[r2SCAN] Co2 Mn1 Sc1 (P4/mmm, tetragonal): net magnetization = 1.12 Bohr magnetons per atom